Computed values

Formula; Symmetry; Case; Method; Remark; Effective mass of electrons [m_e]
Li5NbO5; #12; -; PBE; doubtful; 1.02
AgNO2; #44; +2.4% strain applied along the [100] axis; r2SCAN+D4; -; 1.76